Simulation summary

Compound  Symmetry  System  Functional  Remark  Result
Cr at the coincidence interface of Ru(0001) with N-terminated TiN(111)  -  one solute atom per 1.01 nm², matched at 16:13 surface cells, rotated by 13.9°, TiN strained by 0.3% and 0.3%  r²SCAN  not checked against measurements; an idealized interface, with no sites tried inside the TiN  ΔE_seg for the most stable segregation site, bulk Ru substitutional reference (negative = attractive) -1.03 eV
NbAl3  I4/mmm  D022 structure, in compression along [100], other stresses relaxed  r²SCAN  -  compressive true stress σ_true at 0.8% compressive strain 1.81 GPa; compressive true stress σ_true at 2% compressive strain 4.54 GPa; compressive true stress σ_true at 4% compressive strain 9.21 GPa; compressive true stress σ_true at 6% compressive strain 13.8 GPa; compressive true stress σ_true at 8% compressive strain 18.1 GPa; compressive true stress σ_true at 10% compressive strain 21.8 GPa
otherwise H-covered AlN(0001)  -  reaction SiH2Cl2(g) + NH2* → NH(SiH2Cl)* + HCl(g) (exchange with a surface group; the molecule's Si atom gives one of its own H atoms to the leaving group, and takes the surface's) at a surface Al atom, H on three top atoms in four, a neighbouring Al bears H, 1.00 nm² cell  r²SCAN+rVV10  the surface rearranged as it relaxed  reaction-induced change in the cell's outward surface dipole, with any gaseous byproduct removed, relative to the surface before the step 0.15 e Å
H3PO4-mediated Si–O bond scission in the SiO2 model cluster Si(OSiH3)F2-OSiH3 in water  -  no further explicit waters, etchant at 1 mol/L, associative path  PBE0-D3(BJ)/SMD//B3LYP-D4  this method missed its lab check  overall free-energy barrier ΔG‡ (25 °C, largest climb from the reactants or any earlier minimum) 59.0 kJ mol⁻¹; base-10 logarithm of the per-bond Eyring rate in s⁻¹ at 25 °C and an etchant concentration of 1 mol L⁻¹ 2.5
Pt(CH3)2(CO)2 adsorbed on the Pt(111) surface  -  -  detailed balance with unit sticking on rev-vdW-DF2  this method missed its lab check on binding energies  log10(k_d/s⁻¹) for desorption at 200 °C -10.2; log10(k_d/s⁻¹) for desorption at 300 °C -5.3; log10(k_d/s⁻¹) for desorption at 400 °C -1.9
initially bare rutile GeO2(110), after replacing 2.8 O per nm² by S  -  1.07 nm² cell  r²SCAN+rVV10  from a provisional projection; sensitive to the slab's thickness  back-bond strength as mean ICOHP before modification, Ge–O bonds that stay intact at surface Ge bonding to 1 added S -5.20 eV; bond-averaged ICOHP for intact back bonds from surface Ge with 1 added S to neighboring O, after modification -5.16 eV
HfSiO4  I41/amd  La on Hf's site next to La on Hf's site, charge 0, spin 1, about C1 symmetry, nucleus: O with 1 Si at 1.60 Å, 1 Hf at 2.11 Å and 1 La at 2.52 Å, 7.0 Å from the atom with the most spin  HSE  the defect's images may have set the spin's place  site-projected net spin of p character (PAW sphere) 0.156 electrons
In-Ga-O in the amorphous phase (In:Ga at. ratio 3:1)  -  O atom (of a hydroxyl; neighbours Ga at 2.08 Å (which has 6 O), In at 2.14 Å (5 O), Ga at 2.16 Å (5 O); H at 0.992 Å; 0.99 Å from the defect) at interstitial H (charge +1; as a hydroxyl; nearest metals In at 2.6 Å, Ga at 2.6 Å, Ga at 2.7 Å, In at 2.9 Å and In at 2.9 Å)  r²SCAN  not checked against measurements; a learned potential made the glass; without the cell's charged background, about 0.2 eV higher per unit of positive charge; with the core hole its sign may differ  initial-state O 1s core-level shift (CLS) from the mean O binding energy in the defect-free film 1.05 eV; initial-state oxygen 1s core-electron binding energy minus that of the same atom without the defect 1.60 eV